Simulation summary

elemental silicon (Si) in Fd$\bar{3}$m, cleavage along a (111) plane decorated with H interstitials, Γ_H = 1.95 nm⁻² (1 per 4 primitive 2D cells), cell charge q = 0, cleaved between atomic planes spaced by 2.36 Å; r2SCAN (remark: may be of another magnetic state; on a k-mesh that may miss the band edges); calculated bandgap at a rigid opening displacement of 0.25 Å 0.00 eV; calculated bandgap at a rigid opening displacement of 0.45 Å 0.00 eV; calculated bandgap at a rigid opening displacement of 0.55 Å 0.00 eV; calculated bandgap at a rigid opening displacement of 0.65 Å 0.14 eV; calculated bandgap at a rigid opening displacement of 0.9 Å 0.23 eV; calculated bandgap at a rigid opening displacement of 1.4 Å 0.00 eV